Simulation summary

When a single Mo adatom at a B step (with a triangular microfacet) of fcc Co(111) is calculated with transition-state theory on RPBE (remark: the same calculation in r2SCAN+rVV10 missed its lab check on barriers; the adatom is metastable, as it's lower once it enters or rearranges the surface; functionals disagree on its spin; the prefactor is assumed, and may be tenfold off; only a scale, as the barrier is under 3 kT), the rate per path of descending the step by exchange (250 °C) is 3.7e+11 s⁻¹ and the rate per path of descending the step by exchange (400 °C) is 5.9e+11 s⁻¹.
We ran r²SCAN+rVV10//rev-vdW-DF2 on atomic hydrogen bound to Mo(110) in the presence of 1.7 preadsorbed acac ligands per nm² (1.75 nm² cell, acac: acetylacetonate) (remark: the same calculation in rev-vdW-DF2 missed its lab check on clean surfaces; the search may have missed a lower arrangement of the layer) and found that its formation energy (against H2(g)) is -0.91 eV.
We ran PBE0-D3(BJ)/SMD//B3LYP-D4 on H3O⁺-promoted hydrolysis of the Si–H bond of SiF3-H in aqueous acid (3 added explicit waters, c(etchant) = 1 mol/L, along the associative path) (remark: this method missed its lab check; probably too high, as the hydronium must stay beside the bond) and found that its Gibbs energy barrier at 25 °C (largest rise from the reactants or any minimum reached first) is 106.1 kJ/mol and its log10 of the Eyring rate per bond in s⁻¹ (25 °C, 1 mol/L of etchant) is -5.8.
When the etch step (*Ge)GeF3 → *GeF + GeF2(g) (GeF2 leaving; once the site has reacted with 2 HF) on Ge(110), with one H on each top Ge atom (1.36 nm² cell) is calculated with r²SCAN+rVV10 (remark: its k-points omit Γ, so the gap may be too wide), the highest occupied level of the slab (before the step, relative to vacuum) is -5.46 eV and the lowest unoccupied level of the slab (before the step, relative to vacuum) is -3.72 eV.